First-principles data

MACE-MPA-0 (machine-learned potential) gives B₆P₅N (space group Cm, no. 8) an energy of formation of -0.3 eV per atom. DFT (LDA) predicts that HfVS₄ (space group P2/m, no. 10) has a net moment of 0.1 μB per atom. DFT-PBEsol gives MoPt2-type VNi₂ (001) (3.7 Å thick layer) (remark: doubtful: it includes the strain energy of another functional's geometry) a surface energy of 3.1 J/m². DFT-r2SCAN gives GeHfSn₄N₈ (space group Pm, no. 6) (remark: doubtful: it includes the strain energy of another functional's geometry) an energy of formation of -0.1 eV per atom. PET-OMat-S (machine-learned potential) gives NiSiAs (110) (space group F4̄3m, no. 216) (3.9 Å thick layer) a surface energy of 0.7 J/m². DFT-HSE06 gives ordered Hf₀.₇₅Ti₀.₂₅O₂ (space group P4̄3m, no. 215) a calculated band gap of 5.1 eV. DFT-r2SCAN predicts that a two-dimensional (2D) nanosheet of ScSb₃STe₅ (remark: doubtful) has an ionization potential of 4.8 eV. optB88-vdW gives ordered InGaSb₀.₂₅As₀.₇₅Bi (space group R3m, no. 160) a density of states within about 0.4 eV of the Fermi level of 0.138 states/eV per atom. DFT-PBEsol predicts that Zn₂Al₃ (space group Immm, no. 71) has a volume of 16 Å³ per atom. RPBE predicts that ordered CsCd₀.₅Hg₀.₅Cl₃ (space group Fm3̄m, no. 225) has a volume of 32 Å³ per atom. DFT-PBEsol gives the (110) surface of FePtNi2 (space group Imma) (4.2 Å film) a net moment of 1.2 μB per atom. DFT (LDA) predicts that a neutral Ga interstitial in InGa₂SbAs₂ (space group P3m1, no. 156) (supercell size: 24 atoms) has a density of states within about 0.4 eV of the Fermi level of 0.126 states/eV per atom. DFT-PBE predicts that a Ge atom occupying a Si lattice site in B27 TiSi (6.25% Ge-doped) has a density of states within about 0.4 eV of the Fermi level of 0.404 states/eV per atom. DFT-PBEsol predicts that Te substituting for Cl in rock-salt CsCl (space group Fm-3m) (1 in 16) has a substitution energy of 3.8 eV. DFT-PBEsol gives a Nb atom occupying a Ti lattice site in Na₂CuTiS₄ (space group P6̄m2, no. 187) (1/4 substitution) a lattice constant a of 4.013 Å, a lattice constant c of 11.72 Å, a mean distance from the doped site to its 5 nearest neighbours of 2.338 Å and a change in volume per atom of 0.480 %. DFT-r2SCAN predicts that ordered NiSi₀.₅Ge₀.₅ (010) (space group Pmc2₁, no. 26) (5.7 Å thick layer) (remark: doubtful: it includes the strain energy of another functional's geometry) has a surface energy of 2.1 J/m².